defect complex of an oxygen vacancy and an added hydrogen atom near the a-Al2O3/a-SiO2 heterointerface, 1.2 Å into the amorphous Al2O3 from interface 1 / HSE06 (remark: one site in one model; a metastable level; the passivant doesn't stay bonded at the defect; includes a wider rearrangement of the stack; its depth differs with its charge; this method missed its lab check) / (+3/+2) charge transition level above the a-Al2O3 VBM 3.86 eV